a shorted capacitor of tetragonal (P4mm) PbZr0.5Ti0.5O3 (001) between Ni(001) electrodes, 17 cation planes thick, ending in (Zr,Ti)O2, ordered alloy, fcc Ni strained to fit the film, abrupt single-domain model, planes counted from the interface that the polarization points away from
functional: r2SCAN+rVV10
remark: not checked against measurements
out-of-plane polar cation–anion displacement in cation layer 1: 0.29 Å
out-of-plane polar cation–anion displacement in cation layer 2: 0.35 Å
out-of-plane polar cation–anion displacement in cation layer 3: 0.30 Å
out-of-plane polar cation–anion displacement in cation layer 4: 0.39 Å
out-of-plane polar cation–anion displacement in cation layer 5: 0.30 Å
out-of-plane polar cation–anion displacement in cation layer 6: 0.39 Å

a shorted capacitor of wurtzite ZnO (0001) between N-ended WN(0001) electrodes, 8 cation planes thick, NiAs-type WN strained to fit the film, abrupt single-domain model, planes counted from the interface that the polarization points away from
functional: r2SCAN+rVV10
remark: not checked against measurements; an electrode reconstructed
out-of-plane polar cation–anion displacement in cation layer 1: 0.51 Å
out-of-plane polar cation–anion displacement in cation layer 2: 0.61 Å
out-of-plane polar cation–anion displacement in cation layer 3: 0.63 Å
out-of-plane polar cation–anion displacement in cation layer 4: 0.63 Å
out-of-plane polar cation–anion displacement in cation layer 5: 0.63 Å
out-of-plane polar cation–anion displacement in cation layer 6: 0.63 Å

short-circuited SrRuO3/PbTiO3/SrRuO3 (001) capacitor with a tetragonal P4mm film and SrO-terminated electrodes, film of 17 cation layers ending in TiO2, SrRuO3 (cubic perovskite) electrodes matched to the film's in-plane lattice, ideal abrupt monodomain model, Nb substituted for every terminal cation at the top interface, polarized toward the bottom interface, layers indexed from the top interface
functional: r2SCAN+rVV10
remark: not checked against measurements
out-of-plane polar cation–anion displacement in cation layer 1: 0.15 Å
out-of-plane polar cation–anion displacement in cation layer 2: 0.45 Å
out-of-plane polar cation–anion displacement in cation layer 3: 0.30 Å
out-of-plane polar cation–anion displacement in cation layer 4: 0.42 Å
out-of-plane polar cation–anion displacement in cation layer 5: 0.31 Å
out-of-plane polar cation–anion displacement in cation layer 6: 0.42 Å

a shorted capacitor of polar (Pca21) Hf0.5Zr0.5O2 (111) between Ir(111) electrodes, 6 cation planes thick, ordered alloy, fcc Ir strained to fit the film, abrupt single-domain model, polarization counted from cubic fluorite, with 1/2 O added and 1/2 H added for each outermost cation at its top interface, polarized toward the top interface, planes counted from the interface that the polarization points away from
functional: r2SCAN+rVV10
remark: not checked against measurements
out-of-plane polar cation–anion displacement in cation layer 1: 0.17 Å
out-of-plane polar cation–anion displacement in cation layer 2: 0.21 Å
out-of-plane polar cation–anion displacement in cation layer 3: 0.21 Å
out-of-plane polar cation–anion displacement in cation layer 4: 0.21 Å
out-of-plane polar cation–anion displacement in cation layer 5: 0.21 Å
out-of-plane polar cation–anion displacement in cation layer 6: 0.25 Å

wurtzite Zn0.67Mg0.33O(0001) capacitor with Re(0001) electrodes under short-circuit boundary conditions, N = 8 cation planes, ordered zigzag-chain alloy, hcp Re electrodes strained to the film, single domain, planes counted starting at the tail-side interface of P
functional: r2SCAN+rVV10
remark: not checked against measurements; an interface reacted
out-of-plane polar cation–anion displacement in cation layer 1: 0.98 Å
out-of-plane polar cation–anion displacement in cation layer 2: 0.63 Å
out-of-plane polar cation–anion displacement in cation layer 3: 0.62 Å
out-of-plane polar cation–anion displacement in cation layer 4: 0.62 Å
out-of-plane polar cation–anion displacement in cation layer 5: 0.62 Å
out-of-plane polar cation–anion displacement in cation layer 6: 0.62 Å

Rh(001)/P4mm-PbZr0.5Ti0.5O3(001)/Rh(001) junction in short circuit, 16 cation planes thick, ending in (Zr,Ti)O2 below and PbO above, ordered alloy, fcc Rh strained to fit the film, single domain, polarized toward the top interface, planes counted from the interface that the polarization points away from
functional: r2SCAN+rVV10
remark: not checked against measurements; the electrode is strained by up to 6.0%
out-of-plane polar cation–anion displacement in cation layer 1: 0.33 Å
out-of-plane polar cation–anion displacement in cation layer 2: 0.45 Å
out-of-plane polar cation–anion displacement in cation layer 3: 0.36 Å
out-of-plane polar cation–anion displacement in cation layer 4: 0.47 Å
out-of-plane polar cation–anion displacement in cation layer 5: 0.35 Å
out-of-plane polar cation–anion displacement in cation layer 6: 0.47 Å

zero-bias junction of w-Zn0.67Mg0.33O(0001) with N-terminated VN(111) on both sides, VN in the rock-salt structure constrained to the film's in-plane cell, ordered alloy 8 cationic layers thick with minority cations along zigzag chains, one domain, sharp interfaces, polarization directed away from the electrode next to the first layer
functional: r2SCAN+rVV10
remark: not checked against measurements; an electrode reconstructed
out-of-plane polar cation–anion displacement in cation layer 1: 0.57 Å
out-of-plane polar cation–anion displacement in cation layer 2: 0.61 Å
out-of-plane polar cation–anion displacement in cation layer 3: 0.62 Å
out-of-plane polar cation–anion displacement in cation layer 4: 0.62 Å
out-of-plane polar cation–anion displacement in cation layer 5: 0.62 Å
out-of-plane polar cation–anion displacement in cation layer 6: 0.62 Å

a shorted capacitor of wurtzite Al0.67Sc0.33N (0001) on Pt(111) and under Pd(111), 8 cation planes thick, ordered alloy with zigzag chains of the rarer cation, fcc Pt and fcc Pd strained to fit the film, abrupt single-domain model, polarized toward the top interface, planes counted from the interface that the polarization points away from
functional: r2SCAN+rVV10
remark: not checked against measurements
out-of-plane polar cation–anion displacement in cation layer 1: 0.43 Å
out-of-plane polar cation–anion displacement in cation layer 2: 0.51 Å
out-of-plane polar cation–anion displacement in cation layer 3: 0.50 Å
out-of-plane polar cation–anion displacement in cation layer 4: 0.50 Å
out-of-plane polar cation–anion displacement in cation layer 5: 0.50 Å
out-of-plane polar cation–anion displacement in cation layer 6: 0.50 Å

Al(001) top electrode / P4mm PbTiO3(001) / SrO-terminated SrRuO3(001) bottom electrode stack under short-circuit conditions, 17 cation planes thick, ending in TiO2, cubic perovskite SrRuO3 and fcc Al strained to fit the film, abrupt single-domain model, polarized away from the top interface, reached by spontaneous reversal from the opposite polarity, planes counted from the interface that the polarization points away from
functional: r2SCAN+rVV10
remark: not checked against measurements; an electrode reconstructed
out-of-plane polar cation–anion displacement in cation layer 1: 0.44 Å
out-of-plane polar cation–anion displacement in cation layer 2: 0.52 Å
out-of-plane polar cation–anion displacement in cation layer 3: 0.37 Å
out-of-plane polar cation–anion displacement in cation layer 4: 0.49 Å
out-of-plane polar cation–anion displacement in cation layer 5: 0.35 Å
out-of-plane polar cation–anion displacement in cation layer 6: 0.46 Å